{"formula": "ordered InSe0.5S0.5", "sg": "P-3m1, trigonal", "case": "two-dimensional (2D) nanosheet, 2 layers thick", "xc": "PBE+D3", "ionization energy [eV]": 5.79}
{"formula": "Li2AgSb", "sg": "Cmcm", "case": "(100) surface, 4.0 Å film", "xc": "revPBE+D3(BJ)", "ionization energy [eV]": 2.86}